monoclinic scandium copper indium oxide (ScCu2InO4) (C2/m), at a (001) biaxial strain of -0.75%, indices referred to the ordered structure's axes by GGA-PBE => theoretical largest energy gap near the Fermi level 1.085 eV, theoretical HOMO-LUMO energy gap ΔEHL 1.085 eV
Cu2InGaS4 (I-4) by revPBE => theoretical largest energy gap near the Fermi level 0.313 eV, theoretical HOMO-LUMO energy gap ΔEHL 0.313 eV
zinc-blende SiGe (F-43m), Bi substituting for Ge, 1 in 16 by GGA-PBE => theoretical largest energy gap near the Fermi level 0.304 eV, theoretical HOMO-LUMO energy gap ΔEHL 0.000 eV; vs experiment: Si0.5Ge0.5 (alloy, amorphous): optical gap 1.45 eV (film, hydrogenated a-Si,Ge:H, about 50 at.% Ge, glow discharge, Tauc plot)
monoclinic magnesium zinc oxide (Mg3Zn5O8) (Cm), Ag on the Zn site (site 4 of 4), 1/10 substitution by HSE => theoretical largest energy gap near the Fermi level 1.555 eV, theoretical HOMO-LUMO energy gap ΔEHL 0.891 eV, net spin magnetization integrated over the cell 1 Bohr magnetons, largest on-site spin moment 0.362 Bohr magnetons
trigonal In6SbAs2P3 (P31m) by HSE => theoretical largest energy gap near the Fermi level 0.698 eV, theoretical HOMO-LUMO energy gap ΔEHL 0.698 eV
rhombohedral CdBe3SSe3 (R3m), N on the S site, 1/4 substitution by rev-vdW-DF2 => theoretical largest energy gap near the Fermi level 2.381 eV, theoretical HOMO-LUMO energy gap ΔEHL 0.000 eV
rhombohedral TiSi4C5 (R3m), Al on the Si site (site 2 of 4), 1/16 substitution by GFN1-xTB (tight binding) => theoretical largest energy gap near the Fermi level 0.201 eV, theoretical HOMO-LUMO energy gap ΔEHL 0.000 eV
willemite-II Si3N4 (I-43d) by HSE => theoretical largest energy gap near the Fermi level 5.506 eV, theoretical HOMO-LUMO energy gap ΔEHL 5.506 eV; vs experiment: Si3N4 (amorphous): band gap 5.0 eV (approximate value)
cubic lithium strontium indium phosphide (LiSrIn3P4) (P-43m), Cd on the In site, x_Cd = 16.7% by PBE0 (remark: doubtful: the k-mesh, or the interpolation on it, may be too coarse) => theoretical largest energy gap near the Fermi level 0.893 eV
Zr2O3Se (Pmm2), Hf substituting for Zr (next to 6 O), 1 in 8 by HSE06@PBE => theoretical largest energy gap near the Fermi level 2.554 eV, theoretical HOMO-LUMO energy gap ΔEHL 2.554 eV
rhombohedral SnSi6C7 (R3m) by r²SCAN => theoretical largest energy gap near the Fermi level 0.979 eV, theoretical HOMO-LUMO energy gap ΔEHL 0.979 eV
trigonal SnSiC2 (P3m1), Sb on the Sn site (site 1 of 2), 1/8 substitution by PBE+D3(BJ) => theoretical largest energy gap near the Fermi level 1.435 eV, theoretical HOMO-LUMO energy gap ΔEHL 0.000 eV